formula & space group & system & theory & remark & surface energy [J/m²] \\
\hline
Cu6I5Br & Cm & (010) surface & r2SCAN+rVV10 & - & 0.25 \\
(10-10) hexagonal Ti5Ga4 surface & P63/mcm, #193 & - & r2SCAN meta-GGA & - & 1.78 \\
LiCaBi & Pnma & (210) surface & r2SCAN meta-GGA & - & 0.61 \\
(101) chalcopyrite BeSnAs2 surface & I-42d, #122 & - & r2SCAN meta-GGA & - & 0.83 \\
(100) tetragonal SrPd2Sb2 surface & P4/nmm, #129 & - & r2SCAN meta-GGA & - & 0.69 \\
Ba2Ti6O13 & C2/m & (100) surface & r2SCAN meta-GGA & may be polar & 0.94 \\
(310) Cr3Si-type Mo3Sn surface & - & - & r2SCAN meta-GGA & - & 2.33 \\
(112) tetragonal SrS2 surface & I4/mcm, #140 & - & r2SCAN+rVV10 & - & 0.72 \\
(001) monoclinic Rb3DyO3 surface & C2/m, #12 & - & r2SCAN+rVV10 & - & 0.45 \\
(10-1) monoclinic Sr3B2S6 surface & C2/c, #15 & - & r2SCAN meta-GGA & - & 0.38 \\
MnAl3 & P42/mnm & (100) surface & r2SCAN meta-GGA & - & 1.56 \\
(001) monoclinic Cu2HgSiTeS3 surface & Cm, #8 & - & r2SCAN meta-GGA & perhaps lowered by a distortion & 0.58 \\
(111) KSbO3-type Bi3Ru3O11 surface & - & - & r2SCAN meta-GGA & - & 1.07 \\
(21-31) rhombohedral La3ScO6 surface & R-3, #148 & - & r2SCAN meta-GGA & - & 0.99 \\
(211) cubic La12Ni6Ga surface & Im-3, #204 & no spin & r2SCAN meta-GGA & - & 0.87 \\
(10-11) hexagonal CoIr surface & P-6m2, #187 & - & r2SCAN meta-GGA & - & 2.59 \\